DFT results

According to ωB97M-V/SMD//B3LYP-D4 with no outer waters, the aqueous conversion of [Au(C3H2O4)(OH)(H2O)] (square planar, singlet, ligand bound by 2 carboxyl O) to [Au(C3H3O4)(OH)2] (square planar, singlet, ligand bound by 2 carboxyl O, protonated at carboxyl O) (balanced by liquid water; ligand, in any protonation state: malonate) (remark: not checked against measurements) has a standard Gibbs free energy change at 25 °C of 13.8 kJ mol⁻¹.
At the r2SCAN-D4/SMD//B3LYP-D4 with no outer waters level, the aqueous conversion of [Zn(C6H8N3O2)(H2O)3]⁺ (octahedral, singlet, ligand bound by 1 amine N, 1 carboxyl O and 1 ring N, protonated at ring N) to [Zn(C6H8N3O2)(H2O)]⁺ (tetrahedral, singlet, ligand bound by 1 amine N, 1 carboxyl O and 1 ring N, protonated at ring N) (balanced by liquid water; ligand, in any protonation state: L-histidinate) (remark: not checked against measurements) shows a standard Gibbs free energy change at 25 °C of 23.8 kJ mol⁻¹.
According to ωB97M-V/SMD//B3LYP-D4 with no outer waters, the aqueous conversion of [CeF3(OH)(H2O)2]⁻ (roughly octahedral, doublet) to [CeF3(OH)(H2O)]⁻ (trigonal bipyramidal, doublet) (balanced with H2O(l)) (remark: not checked against measurements) has a standard Gibbs free energy change at 25 °C of -3.4 kJ mol⁻¹.
At the r2SCAN-D4/SMD//B3LYP-D4 with no outer waters level, the aqueous conversion of [MoO(C2H3O2)(OH)2(H2O)2] (distorted octahedral, doublet, ligand bound by 1 carboxyl O) to [MoO(C2H4O2)(OH)3] (trigonal bipyramidal, doublet, ligand bound by 1 carboxyl O, protonated at carboxyl O) (balanced by liquid water; ligand, in any protonation state: acetate) (remark: not checked against measurements) shows a standard Gibbs free energy change at 25 °C of -2.4 kJ mol⁻¹.